First-principles data

Calculations on HfIrCu (Pnma) with r2SCAN yield a mass per unit volume of 14.88 g/cc, a decomposition energy (negative if stable) of 129 meV per atom, an atomization energy per atom of 6.37 eV atom⁻¹ and a density of states at the Fermi energy of 0.45 per eV per atom.

With r2SCAN, we obtain for HfTiZnN (P6₃mc) a mass per unit volume of 8.86 g/cc, a decomposition energy (negative if stable) of 123 meV per atom, an atomization energy per atom of 5.38 eV atom⁻¹ and a density of states at the Fermi energy of 0.42 per eV per atom.

Calculations on Ge2Se3 (Pnma) with r2SCAN+rVV10 yield a mass per unit volume of 5.36 g/cc, a decomposition energy (negative if stable) of 94 meV per atom, an atomization energy per atom of 3.43 eV atom⁻¹ and a density of states at the Fermi energy of 0.02 per eV per atom.

With r2SCAN+U, we obtain for Cu₂VO₃(AsO₄) (Cc) a mass per unit volume of 4.22 g/cc and a decomposition energy (negative if stable) of 3 meV per atom.

With r2SCAN, we obtain for Sc₄P₃Se (Cmmm) a mass per unit volume of 3.81 g/cc, a decomposition energy (negative if stable) of 8 meV per atom, an atomization energy per atom of 5.39 eV atom⁻¹ and a density of states at the Fermi energy of 0.22 per eV per atom.

Calculations on Aurivillius-phase BaBi₂Ta₂O₉ (I4/mmm) with r2SCAN yield a mass per unit volume of 9.18 g/cc, a decomposition energy (negative if stable) of 17 meV per atom and an atomization energy per atom of 5.99 eV atom⁻¹.

Calculations on NdCd₁₂ (I4/mmm) with r2SCAN yield a mass per unit volume of 8.61 g/cc, a decomposition energy (negative if stable) of 24 meV per atom and a density of states at the Fermi energy of 0.21 per eV per atom.

Calculations on Ba₃Ga₃Si (Imm2) with r2SCAN yield a mass per unit volume of 4.85 g/cc, a decomposition energy (negative if stable) of 20 meV per atom, an atomization energy per atom of 3.28 eV atom⁻¹ and a density of states at the Fermi energy of 0.43 per eV per atom.

Calculations on Pd₅P (C2/m) with r2SCAN yield a mass per unit volume of 10.47 g/cc, a decomposition energy (negative if stable) of 26 meV per atom, an atomization energy per atom of 4.33 eV atom⁻¹ and a density of states at the Fermi energy of 0.46 per eV per atom.

With r2SCAN+rVV10, we obtain for BiZrO₄ (P1̄) a mass per unit volume of 7.73 g/cc, a decomposition energy (negative if stable) of 45 meV per atom and an atomization energy per atom of 5.76 eV atom⁻¹.

With rev-vdW-DF2, we obtain for ZrGeTe (P4/nmm) a mass per unit volume of 7.44 g/cc, a decomposition energy (negative if stable) of -64 meV per atom and a density of states at the Fermi energy of 0.21 per eV per atom. As measured, ZrGeTe (P4/nmm) has a density of 7.51 g/cm³ (tetragonal, directly measured, not X-ray).

With r2SCAN+U, we obtain for NaMn2Mo2O10H3 (C2/m) a mass per unit volume of 3.79 g/cc and a decomposition energy (negative if stable) of -9 meV per atom.

Calculations on Cu₃VTe₂Se₂ (Cmm2) with r2SCAN+rVV10 yield a mass per unit volume of 5.89 g/cc, a decomposition energy (negative if stable) of 2 meV per atom and an atomization energy per atom of 3.88 eV atom⁻¹.

With r2SCAN, we obtain for Sc₄GeTe₄ (C2/m) a mass per unit volume of 5.21 g/cc, a decomposition energy (negative if stable) of 4 meV per atom, an atomization energy per atom of 4.56 eV atom⁻¹ and a density of states at the Fermi energy of 0.07 per eV per atom.

With r2SCAN+rVV10, we obtain for In₅Se₈ (F4̄3m) a mass per unit volume of 5.77 g/cc, a decomposition energy (negative if stable) of 62 meV per atom, an atomization energy per atom of 3.27 eV atom⁻¹ and a density of states at the Fermi energy of 0.80 per eV per atom.

With r2SCAN, we obtain for olivine Co₂SiO₄ a mass per unit volume of 4.77 g/cc, a decomposition energy (negative if stable) of 55 meV per atom and an atomization energy per atom of 5.56 eV atom⁻¹. Measurements on it find a density of 4.63 g/cm³ (orthorhombic, 298 K).

Calculations on Y₄ThN₅ (C2/m) with r2SCAN yield a mass per unit volume of 7.16 g/cc, a decomposition energy (negative if stable) of 7 meV per atom, an atomization energy per atom of 6.55 eV atom⁻¹ and a density of states at the Fermi energy of 0.16 per eV per atom.

Calculations on BiAlTeO₆ (P312) with r2SCAN yield a mass per unit volume of 6.81 g/cc, a decomposition energy (negative if stable) of -12 meV per atom and an atomization energy per atom of 4.63 eV atom⁻¹.

Calculations on NiAu₂GeO₄ (P2/c) with r2SCAN+U yield a mass per unit volume of 10.27 g/cc and a decomposition energy (negative if stable) of 16 meV per atom.

With r2SCAN, we obtain for Na₄PbO₄ (P1̄) a mass per unit volume of 4.34 g/cc, a decomposition energy (negative if stable) of 22 meV per atom and an atomization energy per atom of 3.49 eV atom⁻¹.

With r2SCAN, we obtain for Pr₄IrAl (F4̄3m) a mass per unit volume of 7.49 g/cc, a decomposition energy (negative if stable) of -2 meV per atom and a density of states at the Fermi energy of 0.81 per eV per atom.

Calculations on ThRu₃B₂ (P6/mmm) with r2SCAN yield a mass per unit volume of 11.42 g/cc, a decomposition energy (negative if stable) of 18 meV per atom, an atomization energy per atom of 6.75 eV atom⁻¹ and a density of states at the Fermi energy of 0.64 per eV per atom.

Calculations on AgMoO₂(AsO₄) (P2₁2₁2₁) with r2SCAN yield a mass per unit volume of 5.05 g/cc, a decomposition energy (negative if stable) of 0 meV per atom and an atomization energy per atom of 4.62 eV atom⁻¹.

With r2SCAN, we obtain for Bi₆VO₁₂ (R3̄) a mass per unit volume of 8.90 g/cc, a decomposition energy (negative if stable) of 102 meV per atom, an atomization energy per atom of 4.16 eV atom⁻¹ and a density of states at the Fermi energy of 0.44 per eV per atom.

With r2SCAN+rVV10, we obtain for BiTa₇O₁₉ (P6̄c2) a mass per unit volume of 8.84 g/cc, a decomposition energy (negative if stable) of -9 meV per atom and an atomization energy per atom of 7.26 eV atom⁻¹.

With r2SCAN+rVV10, we obtain for Ta3Ni7 (P-1) a mass per unit volume of 12.84 g/cc, a decomposition energy (negative if stable) of 21 meV per atom, an atomization energy per atom of 6.25 eV atom⁻¹ and a density of states at the Fermi energy of 0.62 per eV per atom.

With r2SCAN+rVV10, we obtain for Ba₇Bi₃O₂ (I4/mmm) a mass per unit volume of 6.44 g/cc, a decomposition energy (negative if stable) of 17 meV per atom, an atomization energy per atom of 4.14 eV atom⁻¹ and a density of states at the Fermi energy of 0.38 per eV per atom.

With r2SCAN, we obtain for PaZrTc2 (P21/m) a mass per unit volume of 11.30 g/cc, a decomposition energy (negative if stable) of 143 meV per atom, an atomization energy per atom of 6.40 eV atom⁻¹ and a density of states at the Fermi energy of 0.71 per eV per atom.

With r2SCAN+rVV10, we obtain for In₃GaP₄ (I4̄2m) a mass per unit volume of 4.65 g/cc, a decomposition energy (negative if stable) of 11 meV per atom and an atomization energy per atom of 3.53 eV atom⁻¹.

Calculations on Ni₃RhSi₄ (Pm) with r2SCAN yield a mass per unit volume of 6.52 g/cc, a decomposition energy (negative if stable) of 4 meV per atom, an atomization energy per atom of 5.32 eV atom⁻¹ and a density of states at the Fermi energy of 0.24 per eV per atom.

With r2SCAN+rVV10, we obtain for Mg₄HgS₅ (C2/m) a mass per unit volume of 4.04 g/cc and an atomization energy per atom of 3.70 eV atom⁻¹.

Calculations on Zr3Sn (Pm-3m) with r2SCAN yield a mass per unit volume of 7.30 g/cc, a decomposition energy (negative if stable) of 30 meV per atom, an atomization energy per atom of 5.46 eV atom⁻¹ and a density of states at the Fermi energy of 0.98 per eV per atom.